DFT results

crystal	system	theory	remark	result
amorphous InGaZnO4 (cooled at 270 K/ps)	O atom (bonded to 2 In and 2 Zn; 2.89 Å from the defect) at interstitial H (charge +1; as a hydroxyl; nearest metals Ga at 2.5 Å, Ga at 2.6 Å, Ga at 2.7 Å, In at 2.8 Å and Zn at 2.8 Å)	LAK on r²SCAN geometries	such values missed their lab check; a learned potential made the glass; the sign means little, as η is near 1	¹⁷O NMR quadrupolar coupling parameter C_Q -2.71 MHz
α-cristobalite SiO2(101) slab with single (Q3) silanols at a coverage of 4.9 nm⁻²	C atom (in a molecule with no bond to the surface; bonded to 3 H and C; one of 3 alike) of intact adsorbed (2,4-dimethylpentadienyl)(ethylcyclopentadienyl)ruthenium, adsorbed at a surface density of 0.61 × 10¹⁴ per cm²	r²SCAN ΔSCF on r²SCAN+rVV10 geometries	not checked against measurements	core-level C 1s binding-energy shift (relative to C bonded to 3 H and C in gaseous Ru(EtCp)(dmpd), 1.50 Å from its heavy neighbour) -0.06 eV; initial-state part of the C 1s shift (relative to C bonded to 3 H and C in gaseous Ru(EtCp)(dmpd), 1.50 Å from its heavy neighbour) 0.55 eV; final-state (screening) part of the C 1s shift (relative to C bonded to 3 H and C in gaseous Ru(EtCp)(dmpd), 1.50 Å from its heavy neighbour) -0.61 eV